compound  theory  remark  result
a-Ge26Te24Se50  r²SCAN+rVV10  a learned potential made the glass  harmonic heat capacity at 100 K 0.198 J/(g K); harmonic heat capacity at 150 K 0.234 J/(g K); harmonic heat capacity at 200 K 0.251 J/(g K); harmonic heat capacity at 250 K 0.261 J/(g K); harmonic heat capacity at 300 K 0.266 J/(g K); harmonic heat capacity at 400 K 0.272 J/(g K)
amorphous 60La2O3·40MgO  r²SCAN+rVV10  a learned potential made the glass  harmonic heat capacity at 500 K 0.418 J/(g K); harmonic heat capacity at 600 K 0.427 J/(g K)
amorphous Co60Fe19Si5B16 alloy  r²SCAN  a learned potential made the glass  harmonic heat capacity at 500 K 0.481 J/(g K); harmonic heat capacity at 600 K 0.489 J/(g K)
amorphous Si53Mg47 oxide  r²SCAN+rVV10  a learned potential made the glass  harmonic heat capacity at 100 K 0.277 J/(g K); harmonic heat capacity at 150 K 0.452 J/(g K); harmonic heat capacity at 200 K 0.595 J/(g K); harmonic heat capacity at 250 K 0.710 J/(g K); harmonic heat capacity at 300 K 0.802 J/(g K); harmonic heat capacity at 400 K 0.934 J/(g K)
a-Hf0.52Sc0.48O0.704N0.704  r²SCAN+rVV10  a learned potential made the glass  harmonic heat capacity at 100 K 0.134 J/(g K); harmonic heat capacity at 150 K 0.206 J/(g K); harmonic heat capacity at 200 K 0.263 J/(g K); harmonic heat capacity at 250 K 0.305 J/(g K); harmonic heat capacity at 300 K 0.336 J/(g K); harmonic heat capacity at 400 K 0.374 J/(g K)
a-Zr0.58Hf0.42O1.455N0.364  r²SCAN+rVV10  a learned potential made the glass  harmonic heat capacity at 500 K 0.403 J/(g K); harmonic heat capacity at 600 K 0.416 J/(g K)
amorphous Fe82Zr5P13 alloy  r²SCAN  a learned potential made the glass  harmonic heat capacity at 100 K 0.243 J/(g K); harmonic heat capacity at 150 K 0.331 J/(g K); harmonic heat capacity at 200 K 0.378 J/(g K); harmonic heat capacity at 250 K 0.404 J/(g K); harmonic heat capacity at 300 K 0.420 J/(g K); harmonic heat capacity at 400 K 0.436 J/(g K)
amorphous 41Al2O3·29.9Li2O·29.1SiO2  r²SCAN+rVV10  a learned potential made the glass  harmonic heat capacity at 100 K 0.296 J/(g K); harmonic heat capacity at 150 K 0.495 J/(g K); harmonic heat capacity at 200 K 0.664 J/(g K); harmonic heat capacity at 250 K 0.801 J/(g K); harmonic heat capacity at 300 K 0.911 J/(g K); harmonic heat capacity at 400 K 1.06 J/(g K)
amorphous 51.5Al2O3·28.8HfO2·19.7SiO2  r²SCAN+rVV10  a learned potential made the glass  harmonic heat capacity at 100 K 0.175 J/(g K); harmonic heat capacity at 150 K 0.289 J/(g K); harmonic heat capacity at 200 K 0.387 J/(g K); harmonic heat capacity at 250 K 0.468 J/(g K); harmonic heat capacity at 300 K 0.532 J/(g K); harmonic heat capacity at 400 K 0.620 J/(g K)
a-In20Ge25As6Se49  r²SCAN+rVV10  a learned potential made the glass  harmonic heat capacity at 100 K 0.215 J/(g K); harmonic heat capacity at 150 K 0.253 J/(g K); harmonic heat capacity at 200 K 0.270 J/(g K); harmonic heat capacity at 250 K 0.278 J/(g K); harmonic heat capacity at 300 K 0.283 J/(g K); harmonic heat capacity at 400 K 0.289 J/(g K)
a-(ZnO)0.582(Ga2O3)0.227(In2O3)0.191  r²SCAN+rVV10  a learned potential made the glass  harmonic heat capacity at 500 K 0.513 J/(g K); harmonic heat capacity at 600 K 0.528 J/(g K)
amorphous 39.9Ta2O5·60.1ZrO2  r²SCAN+rVV10  a learned potential made the glass  harmonic heat capacity at 500 K 0.404 J/(g K); harmonic heat capacity at 600 K 0.419 J/(g K)
amorphous Co66W12B22 alloy  r²SCAN  a learned potential made the glass  harmonic heat capacity at 500 K 0.371 J/(g K); harmonic heat capacity at 600 K 0.377 J/(g K)
amorphous Zr53Nb22B25 alloy  r²SCAN  a learned potential made the glass  harmonic heat capacity at 100 K 0.189 J/(g K); harmonic heat capacity at 150 K 0.241 J/(g K); harmonic heat capacity at 200 K 0.272 J/(g K); harmonic heat capacity at 250 K 0.292 J/(g K); harmonic heat capacity at 300 K 0.306 J/(g K); harmonic heat capacity at 400 K 0.322 J/(g K)
a-Al0.5Si0.5O1.5N0.167  r²SCAN+rVV10  a learned potential made the glass  harmonic heat capacity at 500 K 0.990 J/(g K); harmonic heat capacity at 600 K 1.05 J/(g K)
amorphous 70.9Ta2O5·18.8HfO2·10.3TiO2  r²SCAN+rVV10  a learned potential made the glass  harmonic heat capacity at 500 K 0.355 J/(g K); harmonic heat capacity at 600 K 0.368 J/(g K)